gaseous EtC≡CEt, name: 3-hexyne by ωB97M-V//ωB97X-D3(BJ) → C 2p character of the vertically ionized orbital 84 %, H 1s character of the vertically ionized orbital 14 %, root-mean-square orbital radius r_rms of the electron removed by vertical ionization 1.6 Å
gaseous AlHMe2, name: hydridodimethylaluminium (DMAH) by ωB97M-V//ωB97X-D3(BJ) → C 2p character of the vertically ionized orbital 78 %, Al 3p character of the vertically ionized orbital 9 %, H 1s character of the vertically ionized orbital 6 %, C 2s character of the vertically ionized orbital 4 %, root-mean-square orbital radius r_rms of the electron removed by vertical ionization 1.9 Å
gaseous ZnH(tBu), name: (tert-butyl)hydridozinc by ωB97M-V//ωB97X-D3(BJ) → C 2p character of the vertically ionized orbital 54 %, H 1s character of the vertically ionized orbital 35 %, fraction of the orbital vacated by vertical ionization not spanned by the occupied free-atom shells 4 %, root-mean-square orbital radius r_rms of the electron removed by vertical ionization 2.0 Å
gaseous Rh(C5Me5), name: (pentamethylcyclopentadienyl)rhodium by ωB97M-V//ωB97X-D3(BJ) → C 2p character of the vertically ionized orbital 48 %, Rh 4d character of the vertically ionized orbital 43 %, H 1s character of the vertically ionized orbital 5 %, root-mean-square orbital radius r_rms of the electron removed by vertical ionization 1.9 Å
gaseous Zn(CH2tBu)Cl, name: chloro(neopentyl)zinc by ωB97M-V//ωB97X-D3(BJ) → C 2p character of the vertically ionized orbital 68 %, Cl 3p character of the vertically ionized orbital 12 %, Zn 4s character of the vertically ionized orbital 10 %, H 1s character of the vertically ionized orbital 4 %, root-mean-square orbital radius r_rms of the electron removed by vertical ionization 2.0 Å
gaseous InH2Et, name: ethyldihydridoindium by ωB97M-V//ωB97X-D3(BJ) → C 2p character of the vertically ionized orbital 54 %, H 1s character of the vertically ionized orbital 25 %, In 5p character of the vertically ionized orbital 15 %, root-mean-square orbital radius r_rms of the electron removed by vertical ionization 1.9 Å
gaseous ZnMe(nPr), name: methyl(propyl)zinc by ωB97M-V//ωB97X-D3(BJ) → C 2p character of the vertically ionized orbital 80 %, H 1s character of the vertically ionized orbital 9 %, C 2s character of the vertically ionized orbital 5 %, fraction of the orbital vacated by vertical ionization not spanned by the occupied free-atom shells 4 %, root-mean-square orbital radius r_rms of the electron removed by vertical ionization 2.1 Å
gaseous AlHEt2, name: diethylhydridoaluminium by ωB97M-V//ωB97X-D3(BJ) → C 2p character of the vertically ionized orbital 72 %, H 1s character of the vertically ionized orbital 13 %, Al 3p character of the vertically ionized orbital 9 %, root-mean-square orbital radius r_rms of the electron removed by vertical ionization 2.1 Å
gaseous GaMe2(OCH2CF3), name: dimethyl(2,2,2-trifluoroethoxo)gallium by ωB97M-V//ωB97X-D3(BJ) → C 2p character of the vertically ionized orbital 48 %, O 2p character of the vertically ionized orbital 33 %, H 1s character of the vertically ionized orbital 7 %, Ga 4p character of the vertically ionized orbital 4 %, root-mean-square orbital radius r_rms of the electron removed by vertical ionization 2.0 Å
gaseous Co(MeCp)H, name: hydrido(methylcyclopentadienyl)cobalt by ωB97M-V//ωB97X-D3(BJ) (remark: spin-contaminated) → C 2p character of the vertically ionized orbital 76 %, Co 3d character of the vertically ionized orbital 9 %, Co 4s character of the vertically ionized orbital 7 %, H 1s character of the vertically ionized orbital 6 %, root-mean-square orbital radius r_rms of the electron removed by vertical ionization 2.0 Å
gaseous SnMe2(OH)2, name: dihydroxodimethyltin by ωB97M-V//ωB97X-D3(BJ) → C 2p character of the vertically ionized orbital 50 %, O 2p character of the vertically ionized orbital 32 %, Sn 5p character of the vertically ionized orbital 7 %, H 1s character of the vertically ionized orbital 4 %, root-mean-square orbital radius r_rms of the electron removed by vertical ionization 2.1 Å
gaseous IrCp(C2H4)2, name: (cyclopentadienyl)bis(ethylene)iridium by ωB97M-V//ωB97X-D3(BJ) → C 2p character of the vertically ionized orbital 74 %, Ir 5d character of the vertically ionized orbital 19 %, root-mean-square orbital radius r_rms of the electron removed by vertical ionization 2.1 Å
gaseous C2F5, name: pentafluoroethyl radical by ωB97M-V//ωB97X-D3(BJ) → C 2p character of the vertically ionized orbital 54 %, F 2p character of the vertically ionized orbital 31 %, C 2s character of the vertically ionized orbital 9 %, fraction of the orbital vacated by vertical ionization not spanned by the occupied free-atom shells 6 %, root-mean-square orbital radius r_rms of the electron removed by vertical ionization 1.3 Å
gaseous GeMe2F2, name: difluorodimethylgermane by ωB97M-V//ωB97X-D3(BJ) → C 2p character of the vertically ionized orbital 61 %, F 2p character of the vertically ionized orbital 17 %, Ge 4p character of the vertically ionized orbital 10 %, H 1s character of the vertically ionized orbital 6 %, root-mean-square orbital radius r_rms of the electron removed by vertical ionization 1.9 Å
gaseous TiMe4, name: tetramethyltitanium by ωB97M-V//ωB97X-D3(BJ) → C 2p character of the vertically ionized orbital 64 %, Ti 3d character of the vertically ionized orbital 27 %, root-mean-square orbital radius r_rms of the electron removed by vertical ionization 1.9 Å
gaseous ZrCl3(dmp), name: trichloro(3-dimethylaminopropyl)zirconium by ωB97M-V//ωB97X-D3(BJ) → C 2p character of the vertically ionized orbital 62 %, Zr 4d character of the vertically ionized orbital 17 %, H 1s character of the vertically ionized orbital 7 %, Cl 3p character of the vertically ionized orbital 6 %, root-mean-square orbital radius r_rms of the electron removed by vertical ionization 1.7 Å
gaseous CrO2Me2, name: dimethyldioxochromium by ωB97M-V//ωB97X-D3(BJ) → C 2p character of the vertically ionized orbital 49 %, O 2p character of the vertically ionized orbital 34 %, Cr 3d character of the vertically ionized orbital 11 %, root-mean-square orbital radius r_rms of the electron removed by vertical ionization 1.8 Å
gaseous CFBrI, name: bromofluoroiodomethyl radical by ωB97M-V//ωB97X-D3(BJ) → C 2p character of the vertically ionized orbital 44 %, I 5p character of the vertically ionized orbital 20 %, Br 4p character of the vertically ionized orbital 17 %, F 2p character of the vertically ionized orbital 8 %, C 2s character of the vertically ionized orbital 7 %, root-mean-square orbital radius r_rms of the electron removed by vertical ionization 1.8 Å
gaseous 1-C4F8, name: octafluoro-1-butene by ωB97M-V//ωB97X-D3(BJ) → C 2p character of the vertically ionized orbital 60 %, F 2p character of the vertically ionized orbital 33 %, fraction of the orbital vacated by vertical ionization not spanned by the occupied free-atom shells 7 %, root-mean-square orbital radius r_rms of the electron removed by vertical ionization 1.5 Å
gaseous SiPhF3, name: trifluoro(phenyl)silane by ωB97M-V//ωB97X-D3(BJ) → C 2p character of the vertically ionized orbital 98 %, root-mean-square orbital radius r_rms of the electron removed by vertical ionization 1.8 Å
gaseous CHBr, name: bromomethylene by ωB97M-V//ωB97X-D3(BJ) (remark: a ground state's spin is unsure) → C 2p character of the vertically ionized orbital 48 %, Br 4p character of the vertically ionized orbital 30 %, C 2s character of the vertically ionized orbital 17 %, root-mean-square orbital radius r_rms of the electron removed by vertical ionization 1.5 Å
gaseous ZnF(acac), name: (acetylacetonato)fluorozinc by ωB97M-V//ωB97X-D3(BJ) → C 2p character of the vertically ionized orbital 61 %, O 2p character of the vertically ionized orbital 33 %, fraction of the orbital vacated by vertical ionization not spanned by the occupied free-atom shells 4 %, root-mean-square orbital radius r_rms of the electron removed by vertical ionization 1.7 Å
gaseous GaMe2(tBu), name: (tert-butyl)dimethylgallium by ωB97M-V//ωB97X-D3(BJ) → C 2p character of the vertically ionized orbital 64 %, H 1s character of the vertically ionized orbital 17 %, Ga 4p character of the vertically ionized orbital 11 %, root-mean-square orbital radius r_rms of the electron removed by vertical ionization 2.0 Å
gaseous GeCp(OH), name: (cyclopentadienyl)(hydroxo)germanium by ωB97M-V//ωB97X-D3(BJ) → C 2p character of the vertically ionized orbital 81 %, Ge 4p character of the vertically ionized orbital 12 %, root-mean-square orbital radius r_rms of the electron removed by vertical ionization 1.9 Å